First-principles data

Crystal & Case & Functional & Remark & Shortest N(adsorbate)-W(surface) bond length [angstrom] & Largest adsorption-induced change in Si-N bond length [angstrom] & Largest adsorption-induced change in Si-H bond length [angstrom] & Largest adsorption-induced change in C-N bond length [angstrom] \\
\hline
SiH(NMe2)3 adsorbed on bare W(110) & intact molecule, surface coverage 0.88 nm^-2 & r2SCAN+rVV10 & at best metastable, as a reacted form is lower in r2SCAN+rVV10 & 2.27 & 0.152 & 0.045 & 0.034 \\